Simulation summary

Crystal & Case & Functional & Remark & Net Ni growth per cycle (100 °C) [atoms/nm²] & Net Ni growth per cycle (200 °C) [atoms/nm²] & Net Ni growth per cycle (300 °C) [atoms/nm²] & Net Ni growth per cycle (400 °C) [atoms/nm²] \\
\hline
thermal ALD, Ni(CH2CHCH2)Cp/(CH₃)₂NNH₂, Ni on Ni(111) & doses: 10 Pa for 2 s then 100 Pa for 10 s, with 5 s purges & a mean-field microkinetic model on RPBE//rev-vdW-DF2 (worse than guessing on published processes) & this model missed its lab check; the model has no sink for the precursor's carbon, so any that stays limits growth; no growth of Ni; that may be false, as this functional puts deposition too far uphill & 0.00 & 0.00 & 0.00 & 0.00 \\